r²SCAN predicts that Sc3In on O-terminated diamond (110) has an interface energy of -5.63 J/m².

r²SCAN+rVV10 predicts that cubic ZnFe2O4 (100) on top of cubic InAs (100) has a work of separation of 1.71 J/m², a shortest distance across of 2.13 Å and an interface dipole of 1.43 eV.

r²SCAN+rVV10 predicts that Ccce AuSn4(001) on R-3m CdCl2(0001) (remark: this method failed a lab check: work of separation) has a work of separation of 0.20 J/m².

r²SCAN+rVV10 gives monoclinic Ir4Si5 (001) on top of tetragonal BaHfN2 (001) (remark: this method failed a lab check: work of separation) a work of separation of 1.90 J/m².

r²SCAN+rVV10 gives R-3c Al2O3(0001) on Fm-3m Pd(111) (remark: this method missed its lab check) a static permittivity of the film's bulk crystal along the normal of 11.2 and an electronic permittivity of the film's bulk crystal along the normal of 3.08.

r²SCAN+rVV10 gives tetragonal BaTiO3 (100) on top of cubic SnF3 (100) a work of separation of 0.96 J/m² and a shortest distance across of 1.95 Å.

r²SCAN+rVV10 with HSE06 band edges gives P-3m1 SrMg2N2(0001) on I-42d AgAlSe2(103) a valence offset (film less substrate) of 1.45 eV and a conduction offset (film less substrate) of 2.08 eV.

r²SCAN+rVV10 with HSE06 band edges gives monoclinic Sc2Si2O7 (010) contacted by orthorhombic V3B4 (110) (remark: this method failed a lab check: a barrier's change between two metals on one substrate) an electron barrier of 2.12 eV and a hole barrier of 4.26 eV.

r²SCAN+rVV10 gives monoclinic TaAs2 (10-1) on top of cubic AlP (110) (remark: this method failed a lab check: work of separation) a work of separation of 0.76 J/m².

r²SCAN with HSE06 band edges predicts that Zn on Ge (100) has an electron barrier of 0.65 eV and a hole barrier of 0.00 eV.

r²SCAN+rVV10 with HSE06 band edges predicts that Pm-3m LaCd(100) on I-42m Cu2HgSiTe4(001) (remark: this method failed a lab check: a barrier's change between two metals on one substrate) has an electron barrier of 0.56 eV and a hole barrier of 0.13 eV.

HSE06 gives I-42d ZnSnSb2(100) on F-43m CdSe(100), fit 3 (remark: not checked against measurements) a valence offset (film less substrate) of 1.88 eV and a conduction offset (film less substrate) of 0.86 eV.

r²SCAN with HSE06 band edges gives HfN on Ge(110) (remark: this method failed its lab check) an electron barrier of 0.82 eV and a hole barrier of -0.16 eV.

r²SCAN+rVV10 predicts that orthorhombic BaB2Se6 (001) on top of tetragonal CdZnTe2 (100) [zincblende (110)] has a work of separation of 0.28 J/m², a shortest distance across of 2.87 Å and an interface dipole of -0.09 eV.

r²SCAN+rVV10 gives Fdd2 Ba3P4(110) on Fm-3m Li2O(111) a work of separation of 0.38 J/m², a shortest distance across of 2.49 Å and an interface dipole of 0.63 eV.

r²SCAN+rVV10 predicts that I4/m Ti5Te4(110) on Cmc21 Zn2PN3(100) (remark: this method failed a lab check: work of separation) has a work of separation of 0.94 J/m².